Formula	System	Method	Remark	Core-level In 3d5/2 binding energy (from the vacuum level of the adsorbate-free surface, calibrated to one measured line) [eV]
bare w-ZnO(10-10)	In atom (in C2H6In; bonded to 2 C, and to 2 O of the surface) of the adsorbed product of the step InMe3 → InMe2* + Me*, coverage 0.75 per nm²	HSE06 ΔSCF on r2SCAN+rVV10 geometries	its lab check passed, but had no case like this; its calibration, in a metal, may not carry over; the product may have lower forms	449.96
bare amorphous Al<sub>2</sub>O<sub>3</sub> substrate	In atom (in C2H6In; bonded to 2 C, and to 2 O of the surface) of reacted InMe3 (split into C2H6In (on O) and CH3 (on Al)), coverage 0.90 per nm²	HSE06 ΔSCF on r2SCAN+rVV10 geometries	its lab check passed, but had no case like this; one small patch, and a learned potential made the glass; its calibration, in a metal, may not carry over; other products may be lower	450.46